compound	space group	case	theory	remark	result
Si(100)-(2×1), with one NH2 and one H on each dimer, and every NH2 on the same side of the row	-	etch step (*Si)2(*SiH)Si(NH2) + HBr(g) → (*Si)2(*SiH)SiBr + NH3(g) (HBr replacing NH2), 1.18 nm² cell	r2SCAN+rVV10	the saddle covers only a later part of the step	ΔZPE‡ (relative to the adsorbed state) -0.04 eV; change in zero-point energy from the separated reactants to the transition state 0.16 eV
disilicon dinitride oxide (Si2N2O)	Cmc2_1	Cr_Si, charge +1, spin 1/2, about C1 symmetry, nucleus: Si with 1 O at 1.61 Å and 3 N at 1.71 to 1.77 Å, 3.02 Å from the atom with the most spin	HSE06 hybrid DFT	the isotropic part lacks core polarization	weakest principal silicon-29 hyperfine coupling -24.6 MHz; ²⁹Si principal hyperfine coupling constant (intermediate in magnitude) -24.8 MHz; largest-magnitude principal component of A(²⁹Si) -31.3 MHz
amorphous In-Zn oxide (In:Zn = 1:5)	-	O atom (bonded to 1 In and 3 Zn; 3.33 Å from the defect) at interstitial H (charge -1; as H on metal; nearest metals Zn at 1.7 Å, Zn at 1.7 Å, Zn at 2.9 Å, Zn at 3.1 Å and Zn at 3.2 Å)	r2SCAN meta-GGA	not checked against measurements; a learned potential made the glass; usually not the lowest form at this charge; without the cell's charged background, about 0.2 eV higher per unit of positive charge; with the core hole its sign may differ	initial-state O 1s core-level shift (CLS) from the mean O binding energy in the defect-free film -0.21 eV; O 1s binding energy shift in the initial-state approximation, relative to the same atom without the defect -0.34 eV
SiH3SiH2 adsorbed on Si-terminated C54-TiSi2(111) precovered with 3.9 (Cp) per nm²	-	lateral cell area: 1.82 nm²	rev-vdW-DF2	the surface itself rearranges; the layer has a lower arrangement that the search missed	Bader charge on the adsorbate (net) -0.10 e; work-function difference between the surface with and without the adsorbate -0.12 eV; upper end of the adsorbate's harmonic vibrational spectrum 2200 cm⁻¹